When the first intermediate in the aqueous cleavage of the Si-N bond of Si(CH3)(NH2)2-NHSiH3 (a cluster model of SiCN) by H3PO4 (3 further explicit waters, etchant at 1 mol/L, associative path; at this point: adduct) is calculated with B3LYP-D4/C-PCM, the Si–N(leaving group) distance is 1.737 Å, the Si-O bond length (entering group) is 1.828 Å and the entering group–reaction centre–leaving group bond angle is 88 deg. When an In atom (with a share of the trapped electrons; neighbours O at 2.16, 2.26, 2.28, 2.34 and 2.65 Å; nearest metal Ga at 2.59 Å; 4.85 Å from the defect) at interstitial H (charge -1; as a hydroxyl; nearest metals Zn at 2.3 Å, Ga at 2.5 Å, Ga at 2.5 Å, Zn at 2.6 Å and Zn at 2.8 Å) in amorphous In-Ga-Zn-O (In:Ga:Zn = 2:1:2) is calculated with LAK on r²SCAN geometries (remark: such values missed their lab check, which had only other elements; a learned potential made the glass; metals trap two of the electrons, and in HSE06 such forms are almost never as stable as charge +1; the sign means little, as η is near 1), the ¹¹⁵In nuclear quadrupole coupling constant (C_Q) is 276 MHz and the asymmetry η_Q of the quadrupole coupling tensor is 0.96. When a Ti atom (in C6H18N3Ti; bonded to 3 N, and to 3 O of the surface) of the adsorbed product of the step O-H* + Ti(NMe2)4 → O-Ti(NMe2)3* + HNMe2 on amorphous Ta₂O₅ bearing 4.7 OH groups per square nanometer (adsorbed at an areal density of 0.79/nm²) is calculated with r²SCAN ΔSCF on r²SCAN+rVV10 geometries (remark: its lab check passed, but had no case like this; one small patch, and a learned potential made the glass; the surface is metastable, as it has a lower form; its calibration, in a metal, may not carry over; the product may have lower forms; less sure for a transition metal in a compound), the Ti 2p3/2 core ionization energy (relative to the vacuum level of the surface with no adsorbate, calibrated using one experimental peak) is 461.07 eV. When the gas-phase reaction WF6 + NH3 → WF5(NH2) + HF is calculated with transition-state theory on ωB97M(2)//PBE0-D3(BJ) (remark: not checked against measurements; the barrier from the reactants' complex may be much higher), the log10 of the rate per molecule in s⁻¹ at a co-reactant partial pressure of 100 Pa and 200 °C is -7.5, the log10 of the rate per molecule in s⁻¹ at a co-reactant partial pressure of 100 Pa and 300 °C is -5.7 and the log10 of the rate per molecule in s⁻¹ at a co-reactant partial pressure of 100 Pa and 400 °C is -4.4. We ran r²SCAN-D4//ωB97X-D3(BJ) on the gas-phase dissociative ionization e⁻ + InMe2Et → InMeEt + CH3⁺ + 2 e⁻ (remark: not checked against measurements) and found that its thermochemical threshold at 0 K is 12.54 eV. We ran transition-state theory on rev-vdW-DF2//r²SCAN+rVV10 on the reaction O-H* + Ru(tmm)(CO)3 → O-Ru(CO)3(tmm·H)* (Ru(tmm)(CO)3 = tricarbonyl(trimethylenemethane)ruthenium) at a full inhibitor layer of (dimethylamino)trimethylsilane (bound by SiMe3(NMe2) + H* → SiC3H9* + C2H7N; 2.0 per nm²), less one molecule per cell, on OH- and NH-terminated β-Si₃N₄(0001) (6.0 OH/nm², 6.0 NH/nm²) (10 Pa gas pressure, 1.50 nm² cell) (remark: not checked against measurements; the product can fall back, so it assumes a further step that takes 1 s; the slab has a lower form; with estimated vibrations) and found that its log10(r_net / s⁻¹) per site at 150 °C, competing reactions neglected is -10.6, its log10(r_net / s⁻¹) per site at 250 °C, competing reactions neglected is -11.1 and its log10(r_net / s⁻¹) per site at 350 °C, competing reactions neglected is -11.5. We ran r2SCAN on interstitial Si (Siᵢ) diffusion in Ta₄N₅ (I4/m, No. 87) and found that its Q_Bader(Si), lowest-energy state is 3.09 e, its magnetic moment of Si in the lowest-energy state is 0.0 Bohr magnetons, its relaxation volume Ω_rel of the lowest-energy state is 3.6 Å3 and its shortest Si-N distance in the lowest-energy state is 1.92 Å. When the gas-phase electron-impact dissociative ionization e + YH₂(NH₂) → YH₂⁺ + NH₂ + 2e is calculated with ωB97M-V//ωB97X-D3(BJ) (remark: not checked against measurements), the thermochemical threshold at 0 K is 10.56 eV. We ran rev-vdW-DF2 on Mo(H₂O)(NH)* on the Mo/N-terminated β-Mo₂N(001) surface and found that its shortest Mo(adsorbate)–Mo(surface) bond length is 2.40 Å, its nearest-neighbour N_ads–Mo_surf distance is 2.15 Å, its Mo–N bond distance in the adsorbate is 1.93 Å, its N–H bond distance in the adsorbate is 1.02 Å, its Mo–O bond distance in the adsorbate is 2.21 Å and its d_max(O-H) within the adsorbate is 0.99 Å. When the reaction GeH3CH3(g) → GeH2CH3* + H* (dissociative adsorption) at neighbouring atoms of two dimers in one row (bare Si and bare Si) on 2×1 reconstruction of the clean Si(001) surface (2.36 nm² supercell) is calculated with r²SCAN+rVV10 (remark: not checked against measurements; other bonds change too; the product isn't quite the equation's), the product energy referenced to the separated reactants is -2.05 eV. When an O atom (bonded to 1 In and 2 Ga; 3.32 Å from the defect) at an O vacancy (charge 0; the missing O was bonded to 2 In and 1 Zn; nearest metals In at 1.7 Å, In at 2.0 Å, Zn at 2.6 Å, Ga at 3.4 Å and Ga at 3.7 Å) in amorphous InGaZnO₄ (a-InGaZnO₄) is calculated with r2SCAN (remark: such values missed their lab check; a learned potential made the glass), the ¹⁷O C_Q is 5.54 MHz and the asymmetry η_Q of the quadrupole coupling tensor is 0.14. When the gas-phase dissociative electron attachment e⁻ + H3PO3 → HOPHO2 + H⁻ (parent molecule: phosphonic acid) is calculated with PBE0-D3(BJ)//ωB97X-D3(BJ) (remark: not checked against measurements), the thermochemical threshold at 0 K is 4.06 eV. We ran LDA on Pca2₁ HfO₂ with 6.25% Er on cation sites, compensated by vacancies on 1.56% of O sites (σ = 0, Hf₃₀Er₂O₆₃ SQS (one configuration), monodomain, direction 1 = longest axis, direction 3 = +P defined from the fluorite structure) (remark: not checked against measurements) and found that its elastic tensor component C11 is 409 GPa, its elastic tensor component C22 is 400 GPa, its elastic tensor component C33 is 392 GPa, its elastic tensor component C23 is 137 GPa, its elastic tensor component C13 is 135 GPa and its elastic tensor component C12 is 168 GPa. We ran RPBE at r²SCAN's lattice on a substitutional C impurity at the O site paired with a substitutional S impurity at the O site in alpha-quartz silica (q = +1, point group C1) and found that its length of the defect's C-S bond is 1.763 Å. When the aqueous cleavage of the Si-Si bond of SiH3-SiH3 (a cluster model of silicon) by OH⁻ with N(CH3)4⁺ (3 additional explicit water molecules, 1 M preassociated etchant, associative pathway) is calculated with r²SCAN-D4/SMD//B3LYP-D4 (remark: this method missed its lab check; the change with temperature is unreliable), the log₁₀(k_TST/s⁻¹) per bond (80 °C, [preassociated etchant] = 1 M) is 4.9. When the first transition state in the aqueous cleavage of the Si-N bond of Si(NH2)2-NH in the ring Si(NH2)2NH(SiH2NH)2 (a cluster model of silicon nitride) by acid hydrolysis with H3O⁺ (3 further explicit waters, etchant at 1 mol/L, associative path; at this point: Si-O forms) is calculated with B3LYP-D4/C-PCM, the Si–N(leaving group) distance is 1.713 Å, the absolute value of the imaginary frequency is 121 cm⁻¹, the incipient Si–O bond length is 2.292 Å and the forming bond–leaving group bond angle is 82 deg. When TiO₂ with a rutile-type crystal structure ((101) film strained 50% of the way to the lattice of MoO2, space group P1, the ideal rutile cell's axes) is calculated with PBEsol (remark: not checked against measurements), the unit-cell edge length a is 4.611 Å, the b-axis lattice constant is 4.719 Å, the lattice constant c is 2.926 Å, the V/f.u. is 31.83 Å3 and the largest departure of a unit-cell angle from 90° is 1.3 deg. When the ligand transfer F* + SiCl3(CH3) → Cl* + SiFCl2(CH3), which hands Cl to a top Al atom (originally bonded to 3 O and 3 F) on fluorinated α-Al₂O₃ (0001) surface with an F coverage of 15.3 nm⁻² (1.37 nm² supercell) is calculated with RPBE//r²SCAN+rVV10 (remark: r2SCAN+rVV10 missed its lab check on barriers; a higher saddle may lie on the way; a surface atom is also pulled from its site), the reaction barrier with respect to the adsorbed reactant is 2.40 eV, the transition-state energy vs. reactants at infinite separation is 2.58 eV, the activation energy of the reverse reaction, measured from the adsorbed products is 0.87 eV and the max_(i<j) (E_j − E_i) along the reaction path, including desorption is 2.58 eV. We ran rev-vdW-DF2//r²SCAN+rVV10 on the reaction SiH3(NiPr2) → SiH3* + NiPr2* (dissociative adsorption) on Ru(0001), with a quarter layer of O in hcp hollows (2×2) (1.01 nm² cell) (remark: r2SCAN+rVV10 missed its lab check on barriers; a barrierless path may exist) and found that its activation energy with respect to the adsorbed reactant is 0.64 eV and its saddle-point energy relative to the separated reactants is -0.72 eV. When an O atom (bonded to 4 In at 2.10 to 2.42 Å) in amorphous In2O3 (defect-free, quenched sample 4) is calculated with r²SCAN with semicore states (remark: such values missed their lab check; a learned potential made the glass), the ¹⁷O C_Q is 3.88 MHz. When a stack of amorphous SiO2 between TaN(001) electrodes with 4.0 more O per nm² is calculated with LAK (remark: one small model of the interface), the interfacial electron transfer into the electrode per unit area (Bader charge analysis) is -5.05 per nm². We ran r²SCAN-D4//ωB97X-D3(BJ) on the gas-phase dissociative ionization e⁻ + EtOH → OEt⁺ (rearranged) + H + 2 e⁻ (parent molecule: ethanol) and found that its thermochemical threshold at 0 K is 10.56 eV. We ran PBEsol on Ir (iridium) (Fm-3m, No. 225) (uniaxial strain ⊥ (100), zero transverse strain) (remark: past the first instability in r2SCAN) and found that its σ_true at 12% tensile strain is 50.7 GPa, its σ_true at 15% tensile strain is 56.0 GPa, its σ_true at 18% tensile strain is 59.1 GPa, its σ_true at 21% tensile strain is 60.5 GPa, its σ_true at 24% tensile strain is 60.7 GPa and its σ_true at 27% tensile strain is 60.1 GPa. When an O atom (bonded to 1 In and 3 Zn; 2.54 Å from the defect) at interstitial H (charge -1; as a hydroxyl; nearest metals Zn at 2.2 Å, Zn at 2.3 Å, Zn at 2.4 Å, Zn at 2.6 Å and In at 2.8 Å) in amorphous In-Zn-O with In:Zn = 1:3 is calculated with r2SCAN (remark: not checked against measurements; a learned potential made the glass; it may ionize in a larger cell; metals trap two of the electrons, and in HSE06 such forms are almost never as stable as charge +1; without the cell's charged background, about 0.2 eV higher per unit of positive charge; with the core hole its sign may differ), the initial-state contribution to the O 1s binding energy shift from the average over O atoms in the defect-free film is -0.18 eV and the initial-state O 1s core-level shift (CLS) from the same atom's binding energy in the pristine structure is -0.35 eV.